Computed values

Q: What does HSE06 give for orthorhombic ordered MgS$_{0.25}$Se$_{0.75}$ in #25?
A: The formation enthalpy is -1.45 eV atom⁻¹.

Task: estimate the r2SCAN result for tetragonal CoPtSi$_{4}$ in #123.
Answer: formation enthalpy -0.44 eV atom⁻¹

Task: estimate the TM result for Hf2ZrPd4Ge2Si2 in Immm (remark: doubtful: it includes the strain energy of another functional's geometry).
Answer: formation enthalpy -0.90 eV atom⁻¹

Q: What does PET-OMat-S (machine-learned potential) give for In2GaScN4 in Amm2?
A: The formation enthalpy is -0.48 eV atom⁻¹.

Q: What does r2SCAN+rVV10 give for rhombohedral Zr$_{2}$VNi$_{3}$ in #166 (remark: doubtful: it includes the strain energy of another functional's geometry)?
A: The formation enthalpy is -0.30 eV atom⁻¹.

Task: estimate the HSE06 result for TiPdAl in P63/mmc.
Answer: formation enthalpy -0.77 eV atom⁻¹

Q: What does PBEsol give for monoclinic Co$_{2}$Cu$_{3}$Ni$_{3}$ in #6?
A: The formation enthalpy is 0.07 eV atom⁻¹.

Task: estimate the MACE-MPA-0 (machine-learned potential) result for tetragonal Ti$_{2}$Rh$_{4}$Ni$_{2}$B in #139.
Answer: formation enthalpy -0.62 eV atom⁻¹

Task: estimate the LAK result for tetragonal MgSn$_{4}$Se$_{5}$ in #87.
Answer: formation enthalpy -0.51 eV atom⁻¹

Q: What does r2SCAN give for cubic VO in #216 (remark: not the ground state)?
A: The formation enthalpy is -1.96 eV atom⁻¹.
Experiment gives VO (face-centred cubic, Fm-3m) a formation enthalpy of -431.8 kJ/mol, or -2.238 eV/atom (298 K).

Q: What does LDA give for ScGeSbTe4 in R3m (remark: doubtful: it includes the strain energy of another functional's geometry)?
A: The formation enthalpy is -0.46 eV atom⁻¹.

Task: estimate the rMS-RPBEl result for rhombohedral CoIn$_{2}$GeO$_{6}$ in #146 (remark: doubtful: it includes the strain energy of another functional's geometry).
Answer: formation enthalpy -1.28 eV atom⁻¹

Task: estimate the BEEF-vdW result for orthorhombic AgGa$_{6}$Sn in #38 (remark: doubtful: it includes the strain energy of another functional's geometry).
Answer: formation enthalpy 0.07 eV atom⁻¹

Task: estimate the r2SCAN result for tetragonal ZrNb$_{5}$Ir$_{2}$ in #115.
Answer: formation enthalpy -0.50 eV atom⁻¹

Q: What does PBEsol give for BiSb3Se6 in C2/c?
A: The formation enthalpy is -0.09 eV atom⁻¹.

Q: What does MACE-MPA-0 (machine-learned potential) give for tetragonal FePtZnCu in #119?
A: The formation enthalpy is -0.17 eV atom⁻¹.

Task: estimate the r2SCAN result for tetragonal Pt$_{5}$AgSe in #123.
Answer: formation enthalpy 0.04 eV atom⁻¹

Task: estimate the WC result for NaPbRhH6 in F-43m.
Answer: formation enthalpy -0.21 eV atom⁻¹

Q: What does r2SCAN give for tetragonal Al$_{7}$NSb$_{6}$ in #119?
A: The formation enthalpy is -0.19 eV atom⁻¹.

Q: What does MACE-MPA-0 (machine-learned potential) give for orthorhombic Ba$_{2}$Lu$_{2}$O$_{5}$ in #46?
A: The formation enthalpy is -3.29 eV atom⁻¹.

Task: estimate the PBEsol result for orthorhombic MgPb$_{4}$Zn$_{2}$Te$_{7}$ in #44.
Answer: formation enthalpy -0.24 eV atom⁻¹

Q: What does SevenNet-l3i5 (machine-learned potential) give for rhombohedral In$_{4}$Ga$_{3}$As$_{6}$Sb in #160?
A: The formation enthalpy is -0.24 eV atom⁻¹.

Task: estimate the SevenNet-l3i5 (machine-learned potential) result for tetragonal Zr$_{4}$NiCu in #97.
Answer: formation enthalpy -0.22 eV atom⁻¹

Q: What does TPSS give for trigonal CoAu$_{5}$In$_{2}$Bi$_{2}$ in #156 (remark: doubtful: it includes the strain energy of another functional's geometry)?
A: The formation enthalpy is 0.08 eV atom⁻¹.